Calculated properties

P incorporated on the Si sublattice neighboring a vacancy on the Si sublattice in 3C-SiC (3C polytype, charge 0, spin 3/2, about Cs symmetry, nucleus: C with 3 Si at 1.83 to 1.84 Å, 3.38 Å from the atom with the most spin, mean of 2 alike) was studied in r2SCAN on HSE06 geometries (remark: in a test radical the isotropic part was over 25% off the all-electron value), where its isotropic ¹³C hyperfine coupling constant equals 58.3 MHz and its b(¹³C) (where A∥ = a + 2b) equals 19.4 MHz. B on C's site next to N on C's site in C (Fd-3m) (charge -1, spin 1/2, about Cs symmetry, nucleus: C with 4 C at 1.48 to 1.55 Å, 1.48 Å from the atom with the most spin) was studied in HSE06, where its isotropic ¹³C hyperfine coupling constant equals -21.4 MHz, its b(¹³C) (where A∥ = a + 2b) equals 0.85 MHz, its Voronoi spin population of the atom equals -0.003 electrons, its local s-channel spin population (PAW-sphere projection) equals -0.003 electrons and its Np↑ − Np↓ in the atom's PAW sphere equals -0.016 electrons.